First-principles data

CsRbAg2S6 (cesium rubidium silver sulfide) [C2, no. 5]; TPSS (remark: doubtful: it includes the strain energy of another functional's geometry); mixing enthalpy with respect to C2/c CsAgS3 and C2/c RbAgS3 1.136 meV/atom